Calculated properties

Cs2KAgF6 in I4/mmm / r²SCAN+rVV10 / ρ: 4.53 g cm⁻³ / energy relative to competing phases: 44 meV/atom / cohesive energy (E_coh): 3.47 eV/atom
PbSe2 in I4/mcm, tetragonal / r²SCAN+rVV10 / modulus of elasticity in shear: 22 GPa / tensile modulus: 59 GPa
AuPtPd4Eu2 in P4/mmm, tetragonal / r²SCAN / volume: 18.2 Å^3/atom
FeOF in P42/m / r²SCAN+U / volume: 10.9 Å^3/atom